{"formula": "Sr3Ag2As4", "sg": "C2/m", "xc": "r2SCAN+rVV10", "nearest neighbours (Ag–As) [Å]": 2.55, "nearest neighbours (Sr–As) [Å]": 3.20}